- NaGaUCl₆ in P-31c, trigonal: r2SCAN+U field gradient Vzz (Na) 0.10 ×10²¹ V/m², field gradient's asymmetry (Na) 0.00, quadrupole coupling size (Na) 0.251 MHz, highest NQR line (Na) 0.126 MHz, field gradient Vzz (Ga) 0.13 ×10²¹ V/m², field gradient's asymmetry (Ga) 0.00
- LaPd₂Si in Cmcm, orthorhombic: DFT-r2SCAN field gradient Vzz (La) 17.3 ×10²¹ V/m², field gradient's asymmetry (La) 0.06, quadrupole coupling size (La) 86.0 MHz, highest NQR line (La) 18.4 MHz, field gradient Vzz (Pd) -4.85 ×10²¹ V/m², field gradient's asymmetry (Pd) 0.66
- MgCoGa in Imma, orthorhombic: DFT-r2SCAN field gradient Vzz (Mg) 0.68 ×10²¹ V/m², field gradient's asymmetry (Mg) 0.34, quadrupole coupling size (Mg) 3.28 MHz, highest NQR line (Mg) 0.963 MHz, field gradient Vzz (Co) 1.47 ×10²¹ V/m², field gradient's asymmetry (Co) 0.39
- BaCaPtGa in Amm2, orthorhombic: DFT-r2SCAN field gradient Vzz (Ba) 5.63 ×10²¹ V/m², field gradient's asymmetry (Ba) 0.42, quadrupole coupling size (Ba) 32.1 MHz, highest NQR line (Ba) 16.5 MHz, field gradient Vzz (Ca) -2.90 ×10²¹ V/m², field gradient's asymmetry (Ca) 0.84
- Ca₃Ga₂Si in Pnma, orthorhombic: DFT-r2SCAN field gradient Vzz (Si) 1.43 ×10²¹ V/m², field gradient's asymmetry (Si) 0.23
- RbK₄Np₃O₁₂ in I4/mmm, tetragonal: r2SCAN+U field gradient Vzz (Rb) 0.61 ×10²¹ V/m², field gradient's asymmetry (Rb) 0.00, quadrupole coupling size (Rb) 1.96 MHz, highest NQR line (Rb) 0.981 MHz, field gradient Vzz (K) 1.47 ×10²¹ V/m², field gradient's asymmetry (K) 0.03
- LaIrIn₃ in Pnma, orthorhombic: DFT-r2SCAN field gradient Vzz (La) 11.1 ×10²¹ V/m², field gradient's asymmetry (La) 0.72, quadrupole coupling size (La) 55.2 MHz, highest NQR line (La) 11.2 MHz
- Sc₆NiGa₃ in P2₁/m, monoclinic: DFT-r2SCAN field gradient Vzz (Ni) -3.51 ×10²¹ V/m², field gradient's asymmetry (Ni) 0.93, quadrupole coupling size (Ni) 13.7 MHz, highest NQR line (Ni) 7.79 MHz